First-principles data

According to r²SCAN, Sc<sub>3</sub>Zr (space group P-6m2, #187) has an interband ε<sub>2</sub> at 0.5 eV of 29, an interband ε<sub>2</sub> at 0.75 eV of 37, an interband ε<sub>2</sub> at 1 eV of 27, an interband ε<sub>2</sub> at 1.25 eV of 26, an interband ε<sub>2</sub> at 1.5 eV of 24 and an interband ε<sub>2</sub> at 2 eV of 23.
At the r²SCAN+U level, Sr<sub>2</sub>MnRhO<sub>6</sub> (space group I4/m, #87) shows an interband ε<sub>2</sub> at 3 eV of 4.7 and an interband ε<sub>2</sub> at 5 eV of 3.7.
At the r²SCAN level, LaAgAu<sub>4</sub> (space group F-43m, #216) shows an interband ε<sub>2</sub> at 3 eV of 8.2 and an interband ε<sub>2</sub> at 5 eV of 5.4.
At the r²SCAN level, Mg10Ag3Ga3 (space group P-62m) shows an interband ε<sub>2</sub> at 0.5 eV of 107, an interband ε<sub>2</sub> at 0.75 eV of 100, an interband ε<sub>2</sub> at 1 eV of 78, an interband ε<sub>2</sub> at 1.25 eV of 59, an interband ε<sub>2</sub> at 1.5 eV of 48 and an interband ε<sub>2</sub> at 2 eV of 22.
At the r²SCAN level, ScZr2Co3 (space group P4/mmm) shows an interband ε<sub>2</sub> at 0.5 eV of 30, an interband ε<sub>2</sub> at 0.75 eV of 17, an interband ε<sub>2</sub> at 1 eV of 12, an interband ε<sub>2</sub> at 1.25 eV of 11, an interband ε<sub>2</sub> at 1.5 eV of 12 and an interband ε<sub>2</sub> at 2 eV of 16.
According to r²SCAN, SmIrIn<sub>2</sub> (space group Cmcm, #63) has an interband ε<sub>2</sub> at 3 eV of 17 and an interband ε<sub>2</sub> at 5 eV of 8.4.
According to r²SCAN+U, quadruple perovskite Cu<sub>3</sub>CdFe<sub>4</sub>O<sub>12</sub> has an interband ε<sub>2</sub> at 0.5 eV of 14, an interband ε<sub>2</sub> at 0.75 eV of 8.0, an interband ε<sub>2</sub> at 1 eV of 8.7, an interband ε<sub>2</sub> at 1.25 eV of 11, an interband ε<sub>2</sub> at 1.5 eV of 7.9 and an interband ε<sub>2</sub> at 2 eV of 6.1.
According to r²SCAN, Au<sub>5</sub>SiSb (space group P4/mmm, #123) has an interband ε<sub>2</sub> at 0.5 eV of 47, an interband ε<sub>2</sub> at 0.75 eV of 39, an interband ε<sub>2</sub> at 1 eV of 42, an interband ε<sub>2</sub> at 1.25 eV of 43, an interband ε<sub>2</sub> at 1.5 eV of 36 and an interband ε<sub>2</sub> at 2 eV of 32.
According to r²SCAN, VCr<sub>2</sub>Mn (space group I4/mmm, #139) has an interband ε<sub>2</sub> at 0.5 eV of 21, an interband ε<sub>2</sub> at 0.75 eV of 20, an interband ε<sub>2</sub> at 1 eV of 21, an interband ε<sub>2</sub> at 1.25 eV of 26, an interband ε<sub>2</sub> at 1.5 eV of 23 and an interband ε<sub>2</sub> at 2 eV of 30.
According to r²SCAN, TiRh<sub>8</sub>Sn<sub>2</sub> (space group Immm, #71) has an interband ε<sub>2</sub> at 3 eV of 20 and an interband ε<sub>2</sub> at 5 eV of 6.8.
At the r²SCAN level, Tm<sub>2</sub>Au (space group Pnma, #62) shows an interband ε<sub>2</sub> at 3 eV of 8.9 and an interband ε<sub>2</sub> at 5 eV of 5.8.
According to r²SCAN, LaAuIn<sub>4</sub> (space group Cmcm, #63) has an interband ε<sub>2</sub> at 3 eV of 14 and an interband ε<sub>2</sub> at 5 eV of 4.8.